Simulation summary

| crystal | space group | functional | result |
|---|---|---|---|
| La₂Pd₂Au | #65 | r²SCAN | bulk modulus 81 GPa |
| Mn₃SnC | #221 | r²SCAN | average Bader volume of Mn 11.5 Å³; average Bader volume of Sn 22.7 Å³; average Bader volume of C 11.1 Å³ |
| C₁₆H₁₄N₂OS₂ | #5 | HSE | calculated minimum direct energy gap 2.75 eV; calculated band gap in the presence of spin-orbit coupling 2.72 eV |
| Ta₄MoSe₁₀ | #160 | HSE | max abs(m) in Ta atomic spheres 0.44 μ_B |
| Tc₂Br₃F₃ | #13 | r2SCAN+rVV10 | electron effective mass parallel to the layers 32 m_0; electron density-of-states effective mass 22 m_0; conduction band effective density of states Nc at 300 K 2.7e+21 per cm³; splitting between the lowest CB and the next like-spin CB 0.00 eV; hole effective mass 13 m_0; in-plane hole effective mass 13 m_0 |
| CsVOF3 | Pbam | r2SCAN+U shifted to the HSE06 gap | a-axis refractive index at 589 nm 1.73; refractive index along the b axis at 589 nm 1.61; refractive index along the c axis at 589 nm 1.54 |
| SrFeGe₂ | #11 | r²SCAN | shear elastic modulus 28.9 GPa; tensile modulus 75.1 GPa; negative ratio of transverse to axial strain 0.30; crystal density 5.71 g/cc; bulk modulus B 61.6 GPa; universal elastic anisotropy index 1.3 |
| Hf₂ON₂ | #1 | r2SCAN+SOC | energy separation of the spin-split valence bands 0.00 meV; conduction-band spin splitting 0.00 meV; CB spin-splitting coefficient α 0.06 eV Å |
| MoOF | #12 | r2SCAN+U+rVV10 | band gap pressure coefficient -8.4 meV/GPa; calculated band gap volume deformation potential 0.33 eV; calculated derivative of the smallest direct gap with respect to ln V 0.77 eV; logarithmic derivative of the magnetic moment with respect to volume 0.15; bulk modulus B 38.8 GPa |
| GaSeF | #58 | r2SCAN+rVV10 | second-order elastic constant C44 17.5 GPa; second-order elastic constant C55 38.0 GPa; second-order elastic constant C66 17.4 GPa |
| RbPuSiS4 | P-1 | r2SCAN+rVV10 | spin splitting between the valence band edges 1.08 eV; energy of the other spin channel's band edge above the conduction band minimum 1.60 eV |
| Na₂Ni(C₅O₅)₂·6H₂O | #2 | r2SCAN+U+rVV10 | second-order elastic constant C11 24.2 GPa; second-order elastic constant C12 18.0 GPa; second-order elastic constant C13 16.7 GPa; second-order elastic constant C22 88.9 GPa; second-order elastic constant C23 31.6 GPa; second-order elastic constant C33 55.6 GPa |